Computed values

formula; symmetry; case; theory; work function φ [eV]
(110) CoNi2Te2 surface; No. 72; 10.3 Å film; r²SCAN+rVV10; 4.48